DFT results

DFT (PBEsol) run on LiNbO3-type ZnPbO₃ (R3c, #161), neutral Pb vacancy, 40-atom cell, from the pure elements finished: formation energy = 7.88 eV
DFT-LDA run on CaPtN (P4₂/mmc, #131), neutral native N interstitial, 24-atom cell, from the pure elements (remark: doubtful: it includes the strain energy of another functional's geometry) finished: formation energy = 1.03 eV
PET-OMat-S (machine-learned potential) run on Hf3Co4Ge2Si2 (Immm), neutral Ge vacancy, 33-atom cell, from the pure elements finished: formation energy = 2.75 eV
DFT-LDA run on Sr₂RuRhSi₂ (P-4m2, #115), neutral B in an interstitial position, 24-atom cell, from the pure elements (remark: doubtful: it includes the strain energy of another functional's geometry) finished: formation energy = 1.12 eV
DFT (PBEsol) run on Ta₃TiC₂Sn₂ (P3m1, #156), neutral N in an interstitial position, 32-atom cell, from the pure elements finished: formation energy = 1.08 eV
r²SCAN+D3(BJ)-ATM run on Ti₃CS (Cmcm, #63), neutral O in an interstitial position, 30-atom cell, from the pure elements finished: formation energy = -3.28 eV
r2SCAN meta-GGA run on HgZn4S2Te3 (R3m), neutral Te-on-Hg antisite, 40-atom cell, from the pure elements finished: formation energy = 1.95 eV
HSE06 hybrid DFT run on Cd₄Zn₂Se₅Te (Cm, #8), neutral Zn vacancy (next to 3 Se and 1 Te), 36-atom cell, from the pure elements (remark: doubtful: it includes the strain energy of another functional's geometry) finished: formation energy = 3.98 eV
DFT (PBEsol) run on YRuSi (P4/nmm, #129), neutral native Ru interstitial, 24-atom cell, from the pure elements finished: formation energy = 1.29 eV
r2SCAN meta-GGA run on Ba₃ZrTi₂O₉ (Amm2, #38), neutral Ba vacancy (site 2 of 2), 30-atom cell, from the pure elements finished: formation energy = 10.12 eV
HSE06 hybrid DFT run on AuAg₁₂Sn₆ (R-3, #148), neutral O in an interstitial position, 38-atom cell, from the pure elements (remark: doubtful: it includes the strain energy of another functional's geometry) finished: formation energy = 1.21 eV
HSE06 hybrid DFT run on SmC₃O₆H₃ (R3m, #160), neutral native O interstitial, 26-atom cell, from the pure elements (remark: doubtful: it includes the strain energy of another functional's geometry) finished: formation energy = -4.69 eV
r2SCAN meta-GGA run on cubic Laves phase ZrCo₂, neutral Co vacancy, 24-atom cell, Co-rich finished: formation energy = 2.21 eV
DFT-LDA run on GaAlPSb (P3m1), neutral Ga-on-P antisite (site 1 of 3), 48-atom cell, from the pure elements (remark: doubtful: it includes the strain energy of another functional's geometry) finished: formation energy = 1.88 eV
PET-OMAD-S (machine-learned potential) run on La₂Rh₄GaSn₃ (P-4m2, #115), neutral Sn vacancy (5-fold site), 30-atom cell, from the pure elements finished: formation energy = 1.85 eV
PET-OMat-S (machine-learned potential) run on Y₃Sc₄AlN₈ (P2, #3), neutral Sc vacancy (site 1 of 4), 32-atom cell, from the pure elements finished: formation energy = 8.71 eV